Computed values

Crystal  Symmetry  System  Theory  Result
Ge₂SbBiSe₅  -  nanosheet, 180°-twisted bilayer with Se directly above non-interfacial Se  HSE06 hybrid DFT  calculated smallest direct gap 0.713 eV
HfTiSiGe  Pm  -  r2SCAN meta-GGA  formation energy -0.74 eV per atom
Ni₃Sn₂BiSb  Cm  1:1 superlattice  DFT-LDA  density of states within about 0.4 eV of the Fermi level 0.468 states/eV per atom
HgMgS2  P63mc  -  PET-OMat-S (machine-learned potential)  volume 25.0 Å³ per atom
ordered LaBr₁.₅Cl₁.₅  P-3  2:2 superlattice  DFT (PBEsol)  volume 28.0 Å³ per atom
zirconium nitride bromide  -  nanosheet, 2L, parallel, top-layer Br over bottom-layer Zr  PBE+D3(BJ)  lattice constant a 3.626 Å; mean distance to the nearest neighbour 2.386 Å; height between the outermost atoms 16.32 Å; spacing of the two layers' centres 9.756 Å
Ti4AlInN2  P-6m2  1 + 1 superlattice  PET-MAD-S 1.6 (machine-learned potential)  shear modulus (Hill average) 104.6 GPa; Young's modulus (Hill average) 250.5 GPa; highest zone-centre vibration of the computed cell 581.3 cm⁻¹; Poisson's ratio (Hill average) 0.197; longitudinal speed of sound in a polycrystal 7.140 km/s; transverse speed of sound in a polycrystal 4.386 km/s
FePt₂Ni  Pmmm  -  EAM (force field)  volume 12.7 Å³ per atom